Computed values

Within DFT-r2SCAN, the (001) face of titanium vanadium carbide Ti2V2C3 [#12] (9.9-Å-thick slab) is found to have a spin polarization around the Fermi energy of 28.20 % and a largest single-site spin moment (m_max) of 1.031 Bohr magnetons. Within r2SCAN+rVV10, Hf incorporated on the Ta sublattice (Hf_Ta) in intermetallic TaVPd6 [#123] (substituted fraction x = 1/4) (remark: doubtful: the average over energy may be far from the value at the Fermi level itself, and can even change the other way) is found to have a spin polarization around the Fermi energy of 69.86 %. Substitutional Co (CoIr) in Ir (12.5% Co doping) was studied in DFT-PBEsol, where its spin polarization around the Fermi energy equals 8.77 %. Within rMGGAC, an isolated sheet of H2CoO2 [#164] (1L) is found to have a spin polarization around the Fermi energy of -100 % and a largest single-site spin moment (m_max) of 2.763 Bohr magnetons. the NaCl-type AmP (110) surface (8.0-Å-thick slab) was studied in DFT-PBEsol, where its spin polarization around the Fermi energy equals 99.10 % and its largest single-site spin moment (m_max) equals 5.952 Bohr magnetons. Within DFT (LDA), the intermetallic FeCo7 (11-20) surface [#187] (3.7-Å-thick slab) is found to have a spin polarization around the Fermi energy of -83.26 % and a largest single-site spin moment (m_max) of 2.847 Bohr magnetons. A (110) film of Mg2ZrTi (about 8 Å thick, with Ag for the outermost Mg) was studied in DFT-HSE06, where its spin polarization around the Fermi energy equals 13.59 % and its largest single-site spin moment (m_max) equals 1.214 Bohr magnetons. Within DFT-PBEsol, the L12 Fe3Ge (111) surface (4.2-Å-thick slab) (remark: doubtful) is found to have a spin polarization around the Fermi energy of -50.79 %. the intermetallic Ti6CrGa5 (001) surface [#71] (6.0-Å-thick slab) was studied in DFT (LDA) (remark: doubtful), where its spin polarization around the Fermi energy equals 2.98 %. Within DFT-PBEsol, a neutral La-on-Sr antisite in Sr3LaFe4O12 [Im-3m] (40-atom cell) (remark: doubtful) is found to have a spin polarization around the Fermi energy of -51.84 %. Br incorporated on the Te sublattice (BrTe) (6-fold site) in a sheet of gadolinium telluride GdTe3 (substituted fraction x = 1/24) was studied in DFT-PBEsol (remark: doubtful), where its spin polarization around the Fermi energy equals -10.70 %. Within r2SCAN+D3(BJ), the molybdenum vanadium tin sulfide MoVSn2S8 [#156] (remark: doubtful: the average over energy may be far from the value at the Fermi level itself, and can even change the other way) is found to have a spin polarization around the Fermi energy of 28.32 %. Within DFT-PBEsol, a neutral Er vacancy in ErIr2Si2 [I4/mmm] (25-atom cell) is found to have a spin polarization around the Fermi energy of -65.96 %, a total magnetic moment per cell of 10.11 Bohr magnetons and a largest single-site spin moment (m_max) of 2.562 Bohr magnetons. the intermetallic Mg4MnPd5 (110) surface [#123] (4.3-Å-thick slab) was studied in DFT-HSE06 (remark: not the ground state), where its spin polarization around the Fermi energy equals -6.32 % and its largest single-site spin moment (m_max) equals 4.540 Bohr magnetons. Mn incorporated on the Co sublattice (MnCo) in intermetallic CrIrCo2 [#63] (substituted fraction x = 1/16) was studied in DFT-PBEsol, where its spin polarization around the Fermi energy equals 0.07 %. Within revTPSS, Pt4In7Fe [Fd-3m] (far pair) (remark: doubtful) is found to have a spin polarization around the Fermi energy of -28.74 %. Within DFT-r2SCAN, the Cd4FeOSe4 (100) surface [#82] (13.6-Å-thick slab) is found to have a spin polarization around the Fermi energy of -94.41 % and a largest single-site spin moment (m_max) of 3.419 Bohr magnetons. The (110) surface of Zr4MnRh3 [P4/mmm] (6.8 Å film) was studied in DFT-PBEsol, where its spin polarization around the Fermi energy equals -26.18 % and its largest single-site spin moment (m_max) equals 2.538 Bohr magnetons. Co incorporated on the Ir sublattice (CoIr) in intermetallic IrPd7 [#225] (substituted fraction x = 1/4) was studied in DFT-PBEsol, where its spin polarization around the Fermi energy equals -5.62 %, its total magnetic moment per cell equals 3.088 Bohr magnetons and its largest single-site spin moment (m_max) equals 2.062 Bohr magnetons. Within TASK, Pt substituting for Au in A15 V3Au [Pm-3n] (1 in 8) is found to have a spin polarization around the Fermi energy of 15.95 % and a largest single-site spin moment (m_max) of 1.124 Bohr magnetons. Within DFT-PBEsol, CuCoCl3Br [#1] (remark: doubtful) is found to have a spin polarization around the Fermi energy of -48.08 %. CuTl2PbN6O12 [#69] was studied in DFT-PBEsol (remark: doubtful: the average over energy may be far from the value at the Fermi level itself, and can even change the other way), where its spin polarization around the Fermi energy equals -41.56 %. the intermetallic Hf2Co2Au (100) surface [#127] (3.5-Å-thick slab) was studied in DFT-PBEsol (remark: doubtful), where its spin polarization around the Fermi energy equals -17.32 %. Within TM, Ta incorporated on the Mn sublattice (TaMn) in intermetallic PtMn [#123] (substituted fraction x = 1/16) is found to have a spin polarization around the Fermi energy of -9.51 %, a total magnetic moment per cell of 4.357 Bohr magnetons and a largest single-site spin moment (m_max) of 3.644 Bohr magnetons. Co incorporated on the Mn sublattice (CoMn) (next to 12 Mn) in intermetallic Mn7Fe [#225] (substituted fraction x = 1/28) was studied in DFT-r2SCAN (remark: doubtful: the cells may be in different spin or electronic states, so their differences needn't come from the stated change), where its spin polarization around the Fermi energy equals -10.20 %, its total magnetic moment per cell equals 17.39 Bohr magnetons and its largest single-site spin moment (m_max) equals 2.550 Bohr magnetons. A neutral Ti monovacancy (VTi) in yttrium titanium niobium silicide Y2TiNbSi2 [#115] (supercell size: 24 atoms) was studied in DFT-HSE06 (remark: doubtful: the cells may be in different spin or electronic states, so their differences needn't come from the stated change), where its spin polarization around the Fermi energy equals 19.31 % and its total magnetic moment per cell equals 0.253 Bohr magnetons. Within DFT-HSE06, the gadolinium tin oxide GdSnO [#129] is found to have a spin polarization around the Fermi energy of 7.28 % and a largest single-site spin moment (m_max) of 6.939 Bohr magnetons. the hafnium titanium fluoride HfTiF6 [#225] was studied in DFT-r2SCAN, where its spin polarization around the Fermi energy equals 100 %. the intermetallic NiCu (100) surface [#62] (10.5-Å-thick slab) was studied in vdW-DF2 (remark: doubtful), where its spin polarization around the Fermi energy equals -41.24 %. Within DFT-r2SCAN, Zr incorporated on the vanadium sublattice (Zr_V) (site 1 of 4) in calcium vanadium oxide CaV4O10 [#6] (substituted fraction x = 1/8) (remark: doubtful: the result may have an error that comes from the set-up or the analysis) is found to have a spin polarization around the Fermi energy of -0.69 % and a total magnetic moment per cell of 0.654 Bohr magnetons. A neutral C vacancy in LaCoC [P42/mmc] (24-atom cell) was studied in DFT-r2SCAN, where its spin polarization around the Fermi energy equals -32.44 %, its total magnetic moment per cell equals 7.713 Bohr magnetons and its largest single-site spin moment (m_max) equals 1.590 Bohr magnetons. The (110) surface of Mn4CoAl5 [P4/mmm] (7.8 Å film) was studied in DFT-HSE06 (remark: doubtful), where its spin polarization around the Fermi energy equals -43.33 %.